Formula & Symmetry & System & Functional & Mean transverse normal strain [%] \\
\hline
Ca1 O8 Pt3 Sr1 & No. 160 & -0.8% uniaxial strain along [11-20] & GGA-PBE & 0.281 \\
Al1 In1 N5 Sc3 & No. 160 & +2% uniaxial strain along [1-100] & GGA-PBE & -0.447 \\
F9 Lu2 Y1 & No. 164 & +2% uniaxial strain along [11-20] & GGA-PBEsol & -0.406 \\
Mg1 O2 Zn1 & No. 160 & +1.2% uniaxial strain along [11-20] & GGA-PBE & -0.417 \\
C1 N1 Ta1 W1 & No. 160 & -1.5% uniaxial strain along [0001] & GGA-PBEsol & 0.435 \\
Pb3HgMgTe5 & R3m & +0.8% uniaxial strain along [0001] & GGA-PBE & -0.272 \\
Ba2 Mn1 O6 Sn1 & No. 164 & -0.5% uniaxial strain along [0001] & GGA-PBE & 0.050 \\
Co4 Hf1 Si4 Zr1 & No. 123 & +2.4% uniaxial strain along [110] & r²SCAN & -0.541 \\
Cs1 O9 W3 & No. 191 & -0.5% uniaxial strain along [0001] & GGA-PBEsol & 0.040 \\
clinopyroxene magnesium metagermanate & No. 15 & +4.5% uniaxial strain along [001] & GGA-PBE & -0.925 \\
C3 Ti4 & No. 160 & +2% uniaxial strain along [0001] & GGA-PBEsol & -0.276 \\
TiO2 & P3121 & -0.8% uniaxial strain along [1-100] & GGA-PBEsol & 0.294 \\